formula, system, theory, remark, O K-edge absorption intensity at the top of peak 1 of 2 (as a cross section) [Mb], absolute height of the 2nd of 2 peaks in the oxygen K-edge absorption spectrum [Mb]
amorphous InGaZnO4 (a-InGaZnO4), "O atom (neighbours Ga at 1.84 Å (which has 4 O), In at 2.06 Å (4 O), In at 2.22 Å (6 O); 2.46 Å from the defect) at an O vacancy (charge +2; the missing O was bonded to 2 In and 1 Ga; nearest metals Ga at 2.1 Å, In at 2.5 Å, In at 2.5 Å, Ga at 2.6 Å and Ga at 3.3 Å), spectral broadening 1 eV, measured ZnO peak used as the energy calibration standard", LAK with a full core hole on r²SCAN geometries, not checked against measurements; a learned potential made the glass, 0.98, 0.54